Calculated properties

At the GGA-PBEsol level, tetragonal SrMgPt2Sn in I-4m2 shows a resistivity times mean free path, ρλ (in the basal plane) of 12.23 10⁻¹⁶ Ω m², a resistivity times mean free path, ρλ (along c) of 18.78 10⁻¹⁶ Ω m², a Poisson's ratio (Hill average) of 0.369, a longitudinal speed of sound in a polycrystal of 3.656 km/s, a transverse speed of sound in a polycrystal of 1.667 km/s and an elastic Debye temperature of 200.2 K.
At the GGA-PBEsol level, tetragonal CuZn3 in I4/mmm shows a resistivity times mean free path, ρλ (in the basal plane) of 8.477 10⁻¹⁶ Ω m² and a resistivity times mean free path, ρλ (along c) of 8.728 10⁻¹⁶ Ω m².
At the r2SCAN meta-GGA level, rhombohedral SrPd2Au in R-3m shows a resistivity times mean free path, ρλ (in the basal plane) of 11.20 10⁻¹⁶ Ω m² and a resistivity times mean free path, ρλ (along c) of 44.47 10⁻¹⁶ Ω m².
According to r2SCAN meta-GGA, tetragonal RuCuAl in I4mm has a resistivity times mean free path, ρλ (in the basal plane) of 6.443 10⁻¹⁶ Ω m² and a resistivity times mean free path, ρλ (along c) of 13.34 10⁻¹⁶ Ω m².
At the GGA-PBEsol level, tetragonal TaNbPd2 in P4/mmm shows a resistivity times mean free path, ρλ (in the basal plane) of 7.233 10⁻¹⁶ Ω m², a resistivity times mean free path, ρλ (along c) of 7.216 10⁻¹⁶ Ω m² and a Poisson's ratio (Hill average) of 0.333.
According to GGA-PBEsol, tetragonal MgAgZn in I4mm (with the lattice vectors of MgRhZn) has a resistivity times mean free path, ρλ (in the basal plane) of 9.030 10⁻¹⁶ Ω m² and a resistivity times mean free path, ρλ (along c) of 12.61 10⁻¹⁶ Ω m².
According to r2SCAN+rVV10, trigonal TiZrC in P3m1 has a resistivity times mean free path, ρλ (in the basal plane) of 13.76 10⁻¹⁶ Ω m² and a resistivity times mean free path, ρλ (along c) of 33.08 10⁻¹⁶ Ω m².
At the r2SCAN meta-GGA level, rhombohedral TaPdS2 in R-3m shows a resistivity times mean free path, ρλ (in the basal plane) of 17.55 10⁻¹⁶ Ω m² and a resistivity times mean free path, ρλ (along c) of 43.41 10⁻¹⁶ Ω m².
According to GGA-PBEsol, tetragonal Hf2Ag in I4/mmm has a resistivity times mean free path, ρλ (in the basal plane) of 19.52 10⁻¹⁶ Ω m² and a resistivity times mean free path, ρλ (along c) of 17.84 10⁻¹⁶ Ω m².
According to r2SCAN meta-GGA, rhombohedral AgSn2Sb in R-3m has a resistivity times mean free path, ρλ (in the basal plane) of 12.30 10⁻¹⁶ Ω m² and a resistivity times mean free path, ρλ (along c) of 10.89 10⁻¹⁶ Ω m².
At the GGA-PBEsol level, tetragonal La4ZnIn in P4/mmm shows a resistivity times mean free path, ρλ (in the basal plane) of 9.247 10⁻¹⁶ Ω m², a resistivity times mean free path, ρλ (along c) of 18.36 10⁻¹⁶ Ω m², a Poisson's ratio (Hill average) of 0.313, a longitudinal speed of sound in a polycrystal of 2.856 km/s, a transverse speed of sound in a polycrystal of 1.490 km/s and an elastic Debye temperature of 160.7 K.
According to GGA-PBEsol, tetragonal LaRuNiP2 in I-4m2 has a resistivity times mean free path, ρλ (in the basal plane) of 13.87 10⁻¹⁶ Ω m², a resistivity times mean free path, ρλ (along c) of 18.94 10⁻¹⁶ Ω m², a Poisson's ratio (Hill average) of 0.323, a longitudinal speed of sound in a polycrystal of 5.103 km/s, a transverse speed of sound in a polycrystal of 2.612 km/s and an elastic Debye temperature of 342.3 K.
At the GGA-PBEsol level, trigonal Si3C in P3m1 (at 5 GPa) shows a resistivity times mean free path, ρλ (in the basal plane) of 11.99 10⁻¹⁶ Ω m² and a resistivity times mean free path, ρλ (along c) of 18.95 10⁻¹⁶ Ω m².
According to GGA-PBEsol, trigonal BaMgZn2Ga2 in P-3m1 has a resistivity times mean free path, ρλ (in the basal plane) of 14.81 10⁻¹⁶ Ω m², a resistivity times mean free path, ρλ (along c) of 18.84 10⁻¹⁶ Ω m², a Poisson's ratio (Hill average) of 0.238, a longitudinal speed of sound in a polycrystal of 4.168 km/s, a transverse speed of sound in a polycrystal of 2.444 km/s and an elastic Debye temperature of 290.0 K.
At the GGA-PBEsol level, YAuCuSi2 in I-4m2 shows a resistivity times mean free path, ρλ (in the basal plane) of 19.40 10⁻¹⁶ Ω m², a resistivity times mean free path, ρλ (along c) of 20.42 10⁻¹⁶ Ω m², a Poisson's ratio (Hill average) of 0.282, a longitudinal speed of sound in a polycrystal of 5.191 km/s, a transverse speed of sound in a polycrystal of 2.860 km/s and an elastic Debye temperature of 372.0 K.
According to vdW-DF-cx, alpha-titanium in P63/mmc has a resistivity times mean free path, ρλ (in the basal plane) of 12.39 10⁻¹⁶ Ω m² and a resistivity times mean free path, ρλ (along c) of 10.04 10⁻¹⁶ Ω m².
According to GGA-PBEsol, rhombohedral PtAl4Si in R-3m has a resistivity times mean free path, ρλ (in the basal plane) of 9.972 10⁻¹⁶ Ω m², a resistivity times mean free path, ρλ (along c) of 24.19 10⁻¹⁶ Ω m², a Poisson's ratio (Hill average) of 0.322, a longitudinal speed of sound in a polycrystal of 5.577 km/s, a transverse speed of sound in a polycrystal of 2.859 km/s and an elastic Debye temperature of 367.6 K.
At the r2SCAN meta-GGA level, tetragonal Mg2AuNi in P4/mmm shows a resistivity times mean free path, ρλ (in the basal plane) of 8.364 10⁻¹⁶ Ω m² and a resistivity times mean free path, ρλ (along c) of 8.793 10⁻¹⁶ Ω m².
According to GGA-PBEsol, tetragonal Sc3ZrAs2 in P-4m2 has a resistivity times mean free path, ρλ (in the basal plane) of 13.08 10⁻¹⁶ Ω m², a resistivity times mean free path, ρλ (along c) of 36.32 10⁻¹⁶ Ω m², a Poisson's ratio (Hill average) of 0.262, a longitudinal speed of sound in a polycrystal of 5.670 km/s, a transverse speed of sound in a polycrystal of 3.219 km/s and an elastic Debye temperature of 396.5 K.
At the GGA-PBEsol level, RuPt3 in I4/mmm (on the lattice of RuIr3) shows a resistivity times mean free path, ρλ (in the basal plane) of 4.735 10⁻¹⁶ Ω m² and a resistivity times mean free path, ρλ (along c) of 8.085 10⁻¹⁶ Ω m².
At the GGA-PBEsol level, Hf2Nb2In in I4/mmm shows a resistivity times mean free path, ρλ (in the basal plane) of 7.617 10⁻¹⁶ Ω m², a resistivity times mean free path, ρλ (along c) of 43.66 10⁻¹⁶ Ω m², a Poisson's ratio (Hill average) of 0.316, a longitudinal speed of sound in a polycrystal of 4.290 km/s, a transverse speed of sound in a polycrystal of 2.226 km/s and an elastic Debye temperature of 274.6 K.
According to GGA-PBEsol, trigonal Ga2AlP2As in P-3m1 has a resistivity times mean free path, ρλ (in the basal plane) of 10.79 10⁻¹⁶ Ω m², a resistivity times mean free path, ρλ (along c) of 10.44 10⁻¹⁶ Ω m², a Poisson's ratio (Hill average) of 0.324, a longitudinal speed of sound in a polycrystal of 5.429 km/s, a transverse speed of sound in a polycrystal of 2.770 km/s and an elastic Debye temperature of 359.0 K.
At the GGA-PBEsol level, rhombohedral BaPdZnGa in R3m shows a resistivity times mean free path, ρλ (in the basal plane) of 11.97 10⁻¹⁶ Ω m², a Poisson's ratio (Hill average) of 0.336, a longitudinal speed of sound in a polycrystal of 3.529 km/s, a transverse speed of sound in a polycrystal of 1.753 km/s and an elastic Debye temperature of 203.5 K.
According to r2SCAN meta-GGA, Zn2ZrTi in P4mm has a resistivity times mean free path, ρλ (in the basal plane) of 9.324 10⁻¹⁶ Ω m² and a resistivity times mean free path, ρλ (along c) of 27.31 10⁻¹⁶ Ω m².